DFT results

HSE06 hybrid DFT run on trigonal CdAl2SnO6 in P-3m1, biaxially strained by -2% in the (0001) plane finished: computed band gap = 0.68 eV
SevenNet-0 (machine-learned potential) run on hexagonal Sc2AlBN4 in P-6m2 finished: formation energy = -0.83 eV per atom